DFT results

[LDA (VWN)] MgZrCo in Cmcm, at 3 GPa: electronic DOS in a window of about ±0.2 eV centered on the Fermi energy = 0.684 states/eV per atom